Calculated properties

crystal & system & method & remark & O K-edge XAS peak cross-section (1st of 2 peaks) [Mb] & O K-edge XAS intensity at the top of peak 2 of 2 (as a cross section) [Mb] \\
\hline
Ga-Zn-O in the amorphous phase (Ga:Zn at. ratio 1:2) & O atom (neighbours Ga at 1.80 Å (which has 4 O), Ga at 1.89 Å (4 O), Zn at 1.98 Å (4 O)), defect-free, melt-quenched sample 3, broadened by 1 eV, energy scale aligned to the experimental peak of ZnO & r2SCAN with half a core hole & not checked against measurements; a learned potential made the glass & 1.51 & 0.49 \\